First-principles data

r²SCAN gives a neutral Sc antisite on the Y site in AgInScY (F-43m, No. 216) (32-atom simulation cell) a density of states within about 0.4 eV of the Fermi energy of 0.735 states/eV per atom.
WC gives TaCu2 (P6/mmm) a density of states within about 0.4 eV of the Fermi energy of 0.330 states/eV per atom.
SOGGA predicts that Ag substituting for Mg (site 5 of 7) in Mg14ZrAl (Amm2) (1 in 28) has a density of states within about 0.4 eV of the Fermi energy of 0.453 states/eV per atom.
GGA-PBEsol predicts that Ni<sub>17</sub>Si (P-6m2, No. 187) (pair in the far arrangement) has a density of states within about 0.4 eV of the Fermi energy of 1.513 states/eV per atom, a spin polarization near the Fermi level of -55.85 %, a total spin moment m<sub>s</sub> of the cell of 17.01 Bohr magnetons, a largest on-site spin moment of 0.658 Bohr magnetons and a pair binding energy (negative = bound) of -0.092 eV.